We ran r²SCAN on ordered Sn0.5Ge0.5O (No. 8) and found that its average electron effective mass is 0.43 m₀.
When HfTiO4 (P-4m2) is calculated with PBEsol (remark: doubtful), the average electron effective mass is 1.02 m₀.
We ran PBEsol on Sc5InN6 (P2/m) and found that its average electron effective mass is 0.25 m₀.
We ran r2SCAN+D3(BJ) on BeZn2SSe2 (No. 156) and found that its average electron effective mass is 0.18 m₀.